DFT results

formula & symmetry & case & functional & remark & electron-phonon coupling constant λ & electrons' mean free path at 300 K [nm] \\
\hline
Ni3Si & Pm-3m & -2.4% uniaxial strain along [110], other dimensions held & DFT (PBEsol) & doubtful & 0.101 & 10.69 \\